Calculated properties

| Formula | Symmetry | System | Theory | Remark | Result |
|---|---|---|---|---|---|
| Si–O bond cleavage in Si(OH)2F-OSi(OH)3 (a cluster model of SiO2) by HF2⁻ in aqueous solution | - | 1 further explicit water, etchant at 1 mol/L, associative path | DLPNO-CCSD(T)/CBS//B3LYP-D4 plus ωB97M-V/SMD solvation | this method missed its lab check; with so few waters the barrier may be far off | effective activation Gibbs energy at 25 °C (maximum rise above the lowest preceding minimum, reactants included) 38.6 kJ mol⁻¹; per-bond log10 TST rate (rate in s⁻¹) for 1 M etchant at T = 25 °C 6.0 |
| GaN(0001) at an Cl coverage of 3/4 relative to the outermost Ga atoms | - | one impact of a neutral 25 eV Xe atom, normal incidence, impact parameter 1.42 Å to Cl (1.8 Å above the top) and 0.16 Å to Ga (0.1 Å below the top), slab at 0 K, at the instant of peak force on the projectile | r2SCAN+rVV10 on r2SCAN geometries | not checked against measurements; one trajectory, not a mean | system potential energy measured from that of the unperturbed target and the free projectile 10.64 eV |
| Nb_3 on NH-terminated TiN(111), NH filling every site of the next N layer | - | most stable configuration found, no reaction with the surface | DFT (PBEsol) | the same calculation in r2SCAN+rVV10 missed its lab check; rests on an intact structure that is metastable against reacting with the surface; the program warned about an electronic state; an idealized termination | E_bind per atom, free-atom reference (positive = stable) 6.04 eV |
| polar orthorhombic (Pca21) Hf0.5Zr0.5O2 with Sn on 6.25% of the cation sites | - | clamped to the polar phase's (111) plane at -2% biaxial strain, in its own lowest orientation, one quasi-random Hf15Zr15Sn2O64 cell | DFT (PBEsol) | not checked against measurements | relative energy (polar Pca2_1 film = 0) -0.4 meV per formula unit |
| bare wurtzite ZnO(10-10) | - | etch step Cl2(g) → Cl (on 1 O and 1 Zn) + Cl (on 2 Zn), with the surface's Zn-O formed, and Zn-O parted (Cl2 breaking its Cl-Cl bond), 1.34 nm² cell | r2SCAN+rVV10 | not checked against measurements | adsorption energy E_ads before reaction (negative = exothermic) -0.86 eV; E(product) − E(separated reactants) -1.42 eV |
| zinc-blende GaAs | F-43m | C on As's site next to Sn on Ga's site, charge 0, atom: As with 3 Ga at 2.46 to 2.48 Å and 1 Sn at 2.64 Å, 2.6 Å from the defect | r2SCAN meta-GGA | - | QTAIM atomic charge of As in the ground state -0.68 e; change in As Bader charge relative to the perfect crystal -0.01 e |
| the reaction N2O* → NO* + N* on Mo(110) precovered with 2.3 acac per nm² | - | 1.75 nm² cell, acac: acetylacetonate | r2SCAN+rVV10//rev-vdW-DF2 | the same calculation in rev-vdW-DF2 missed its lab check on clean surfaces' barriers; the layer has a lower arrangement that the search missed; the barrier may be too high, as the path starts above the reactants' lowest state; the layer rearranges into a higher form than its reference, and a lower one may exist | reverse barrier height, Eb,rev, from products at infinite separation on the surface 2.96 eV; transition-state level on the energy profile, with the gas-phase reactant as zero -2.24 eV |
| gaseous AlMe2(NHtBu) | - | name: (tert-butylamido)dimethylaluminium | binary-encounter-Bethe (BEB) theory on G0W0 levels//ωB97X-D3(BJ) | not checked against measurements | electron energy at which the ionization cross section peaks 70 eV |
| SiHI adsorbate on RuSi(110) in the CsCl structure, terminated by both Ru and Si, carrying 14.4 preadsorbed Si per nm² | - | surface cell area 0.97 nm² | rev-vdW-DF2 | the surface itself rearranges | Bader charge on the adsorbate (net) -0.09 e; work-function difference between the surface with and without the adsorbate 0.18 eV; top harmonic vibrational frequency of the adsorbed species 2124 cm^-1 |
| hydroxylated α-Al2O3(0001), with 5.1 terminal OH and 5.1 bridging OH per nm² | - | N atom (in NH4, which has no bond to the surface; bonded to 4 H; donating 5 H bonds to O) of reacted NH3 (turned into NH4 (with H from the slab, with no bond to the surface)), coverage 0.73 per nm² | r2SCAN ΔSCF on r2SCAN+rVV10 geometries | not checked against measurements; other products may be lower | EB(N 1s) − EB(N 1s of N bonded to 3 H in gas-phase NH3) 1.51 eV; initial-state contribution to the N 1s core-level shift relative to N bonded to 3 H in gas-phase NH3 3.03 eV; core-hole screening part of the N 1s CLS relative to N coordinated to 3 H in an isolated NH3 molecule -1.52 eV |
| β-gallium(III) oxide | - | defect pair of Hf substituting for Ga and Zn substituting for Ga (Hf(Ga)–Zn(Ga)), charge +1, spin 1/2, on the Ga site with 4 O at a mean 1.84 Å and the Ga site with 6 O at a mean 2.00 Å, about C1 symmetry, nucleus: Ga with 4 O at 1.82 to 1.87 Å, 3.19 Å from the atom with the most spin | PBEsol on HSE06 geometries | - | local spin population from Voronoi analysis -0.002 electrons |
| HZO | Pc | defect pair of Sc substituting for Hf and Ti substituting for Hf (Sc(Hf)–Ti(Hf)), polar orthorhombic phase, Hf and Zr in alternate (001) planes, charge 0, spin 1/2, about C1 symmetry, nucleus: O with 1 Ti at 1.86 Å, 1 Zr at 2.26 Å and 1 Hf at 2.41 Å, 2.4 Å from the atom with the most spin | DD-PBE0 on HSE06 geometries | a lower, rearranged state exists; the sign means little, as η is near 1 | ¹⁷O NQCC 2.62 MHz |
| Al3Ti | I4/mmm | free-standing 1.33 nm diameter [110] nanowire, D022 structure, 48 atoms per repeat, as Al36Ti12 | PBEsol on rescaled r2SCAN geometries | - | N(EF) 0.722 states/(eV atom) |
| Al(CH3)3* + CuI* → Al(CH3)3I* + Cu* reaction on the θ phase of CuAl2, (101) surface, Al/Cu-terminated | - | - | harmonic transition-state theory on RPBE//rev-vdW-DF2 | the surface itself rearranges; no saddle was found on the path; further bonds break past the saddle | log10 of the forward reaction rate per site in s⁻¹ at unit coverages and 200 °C 8.8; log10 of the forward reaction rate per site in s⁻¹ at unit coverages and 300 °C 9.5; log10 of the forward reaction rate per site in s⁻¹ at unit coverages and 400 °C 10.1; log10 kb (s⁻¹ per site, unit coverages) at 300 °C 9.8 |
| an isolated pair of neutral Tc and Re atoms | - | lowest electronic state found, positive if the Re end is positive | scalar-relativistic r2SCAN | - | electric dipole moment μ(r = 0.8 Å) -0.85 D; electric dipole moment μ(r = 0.9 Å) -1.06 D; electric dipole moment μ(r = 1 Å) -1.14 D; electric dipole moment μ(r = 1.1 Å) -1.25 D; electric dipole moment μ(r = 1.2 Å) -0.80 D; electric dipole moment μ(r = 1.3 Å) -0.68 D |
| diffusion of the Si self-interstitial along the coincidence interface of tetragonal MoSi2(110) with bcc Ta(110) | - | 3:7 surface cells in registry, relative rotation 24.7°, tantalum strained by 1.4% and -3.1% | DFT (PBEsol) | the same calculation in r2SCAN missed its lab check; an idealized interface | migration barrier in the easiest direction minus the bulk's, plus the segregation energy -2.49 eV |
| interstitial F at the coincidence interface of Si-terminated NiSi2(111) with O-terminated α-quartz SiO2(0001) | - | one solute per 0.88 nm² of interface, lattice-matched at 7:4 surface cells with a 19.1° twist, mismatch strain of 2.4% and 2.4% taken up by SiO2 | DFT (PBEsol) | not checked against measurements; an idealized interface, with no sites tried inside the SiO2; the partner has distorted | segregation energy for the energetically preferred site, interstitial solute in bulk NiSi2 as reference (negative = stable segregation) -3.46 eV |
| Cr-segregated Cu(111)/Ru(0001) coincidence interface | - | replacing one Cu atom 3.2 Å from the interface, one solute per 0.72 nm², 13:12 commensurate surface cells, twist angle 16.1°, in-plane strains of -2.7% and -2.7% in Ru | r2SCAN meta-GGA | not checked against measurements; an idealized interface, with no sites tried inside the Ru | E_seg relative to a substitutional site in bulk Cu (negative if bound) 0.00 eV |
| amorphous ternary oxide containing indium and zinc in a mole ratio of 5 to 1 | - | O atom (bonded to 2 In and 2 Zn; 3.38 Å from the defect) at interstitial H (charge -1; as a hydroxyl; nearest metals Zn at 2.5 Å, Zn at 2.7 Å, In at 2.8 Å, In at 2.8 Å and In at 2.9 Å) | HSE06 on r2SCAN geometries | such values missed their lab check; a learned potential made the glass; it may ionize in a larger cell; metals trap two of the electrons, and in HSE06 such forms are almost never as stable as charge +1 | ¹⁷O NMR quadrupolar coupling parameter C_Q -2.92 MHz |
| TiB2 | P6/mmm | Mn migration by the interstitial mechanism | optB86b-vdW on r2SCAN geometries | not checked against measurements | migration barrier within the (001) plane 0.38 eV; upper bound on the 3D migration barrier 1.98 eV |
| amorphous oxide with a metal composition of In:Ga:Zn = 1:4:1 | - | Ga atom (bonded to 4 O at 1.83 to 1.86 Å), non-defective cell, melt-quench realization 6 | LAK on r2SCAN geometries | such values missed their lab check; a learned potential made the glass | C_Q (e²qQ/h) of ⁷¹Ga 6.1 MHz |
| F-covered monoclinic ZrO2(-111), 18.0 F atoms/nm² | - | ligand transfer F* + HCOOH → HCOO* + HF, which hands HCOO to a top Zr atom (originally bonded to 5 F and 3 O), 1.33 nm² surface cell | RPBE//r2SCAN+rVV10 | r2SCAN+rVV10 missed its lab check on barriers; the starting site has a lower form; the surface is metastable, as it has a lower form | Ea from the adsorbed state 1.06 eV; TS energy relative to separated reactants 0.85 eV; activation energy of the reverse reaction, measured from the adsorbed products -0.01 eV |
| layered hexagonal phase of AlN containing zinc at 16.7% and silicon at 16.7% of the cation sites, constrained to stay flat | - | in-plane cell vectors of the wurtzite phase's (0001) plane scaled by -3% biaxial strain, one special quasi-random Al32Zn8Si8N48 cell | DFT-LDA | the same calculation in HSE06 missed its lab check | calculated E_gap (counting any defect levels) 2.15 eV |
| amorphous LaAlO3 | - | reaction Al-O + NH3 → Al-NH2 + H-O of one molecule with one Al-O bond, at one 1.78 Å bond picked for a low transition state and for a low product, with the attacked Al bonded to 4 O, and the leaving O to 3 Al and 1 La at angles of 91°, 92° and 175° to the bond | r2SCAN+rVV10 | this method missed its lab check on reaction energies; a learned potential made the glass; other bonds change too; the search is unsure in glasses with a metal | G(products) − G(reactants) at 25 °C with each gas at 1 bar 0.48 eV; G(products) − G(reactants) at 400 °C with each gas at 1 bar 1.14 eV; G(products) − G(reactants) at 900 °C with each gas at 1 bar 1.98 eV |
| a shorted capacitor of monoclinic (P21/c) Hf0.5Zr0.5O2 (001) between Ni(001) electrodes | - | 8 cation planes thick, ordered alloy, clamped to the polar phase's lattice, twofold axis a along the polar phase's long axis, fcc Ni strained to fit the film, abrupt single-domain model | r2SCAN+rVV10 | not checked against measurements | relative energy E_rel (reference: same electrode/film/electrode stack with a polar film) -43 meV per formula unit; two-interface and field contribution to the energy versus the polar capacitor -0.08 J/m^2 |
| Zn2SnO4 (P4122) containing 7.7×10²⁰ cm⁻³ substitutional W on Zn sites (3.12% site fraction) | - | charge-neutral periodic doping, site bonded to 6 oxygen atoms, cell fixed to the undoped r2SCAN lattice, dopant site symmetry 2, no spin-orbit interaction | TASK on r2SCAN geometries | the same calculation in HSE06 missed its lab check | calculated doped-minus-undoped band gap difference using the host-like band edges -0.012 eV |
| SiO2 on (110)-oriented Si | - | Si dangling bond (backed by two O and one Si) with Sb in place of the Si (charge 0; 1.7 Å into the amorphous SiO2 from the interface; nearest its centre are Sb at 0.0 Å, O at 1.9 Å and O at 1.9 Å) in a stack | PBEsol on HSE06 geometries | atoms' shifts narrowly missed their lab check; one small model of the interface | defect-induced initial-state Si 2p core-level shift for one atom 3.6 Å from the defect center 0.01 eV; defect-induced initial-state Si 2p core-level shift for one atom 3.7 Å from the defect center 0.00 eV; defect-induced initial-state O 1s core-level shift for one atom 3.8 Å from the defect center 0.06 eV; defect-induced initial-state Si 2p core-level shift for one atom 3.8 Å from the defect center 0.07 eV; initial-state ΔBE(O 1s) due to the defect (avg. of 3 atoms, 4.0 Å from defect center) -0.07 eV; defect-induced initial-state O 1s core-level shift for one atom 4.1 Å from the defect center 0.07 eV |
| 4H-SiC (P63mc) with V on 2.78% of the Si sites (1.3×10²¹ cm⁻³) | - | periodic array of neutral dopants, site beside 4 C (quasi-cubic), at the undoped r2SCAN lattice, site symmetry m, no spin-orbit coupling | HSE06 on r2SCAN geometries | not checked against measurements | calculated Eg (undoped host) 3.137 eV |
| zinc-blende AlAs | F-43m | C on As's site next to interstitial H, charge -2, C2v symmetry, local vibrational mode: the 6th highest of 14 | r2SCAN meta-GGA | - | harmonic wavenumber 543 cm^-1; harmonic frequency with ¹³C substituted for ¹²C at the defect C atom 526 cm^-1 |
| 4H-SiC(0001), with one OH on each top Si atom | - | ordered monolayer of the aminosilane C16H34F3NSi (O-H* + R-SiMe2(NMe2) → O-SiMe2R* + HNMe2, R = 12,12,12-trifluorododecyl), 2.44 molecules per nm², 1 per cell | rev-vdW-DF2 | on the hexagonally stacked one of this polytype's two terraces | N_gauche in the tails 1 per cell; number of adsorbate–surface bonds averaged over the molecules 1 per molecule; Si–O adsorption bond length (Si of the molecule, O of the surface) 1.68 Å |
| dimerized Si(100)-(2×1) with one terminal Si-Cl bond per dimer atom | - | etch step (*Si)2(*SiCl)SiCl + ClF(g) → (*Si)2SiClF + *SiCl2 (ClF breaking the Si-Si dimer bond), 1.18 nm² surface cell | transition-state theory on RPBE//r2SCAN+rVV10 | r2SCAN+rVV10 missed its lab check on barriers; a lower path may exist; for an etchant aimed at that atom, though a free one may go elsewhere | log₁₀ of the barrier-crossing rate (s⁻¹ per free site) from the gas phase at 25 °C and 1 Torr -16.6; log₁₀ of the barrier-crossing rate (s⁻¹ per free site) from the gas phase at 250 °C and 1 Torr -8.4; log₁₀ of the barrier-crossing rate (s⁻¹ per free site) from the gas phase at 600 °C and 1 Torr -3.9 |
| Al3Hf | I4/mmm | free-standing [110] NW (diameter 0.48 nm), D022, Al4Hf2 per repeat unit, i.e. 6 atoms | r2SCAN meta-GGA | partly reconstructed from the ideal cut; magnetic here, unlike the bulk, perhaps spuriously; another spin state competes | N(EF) 0.357 states/(eV atom) |